compound & space group & method & ΔEf [eV/atom] \\
\hline
La2PdPtGa4Al8 & No. 139 & r2SCAN & -0.7 \\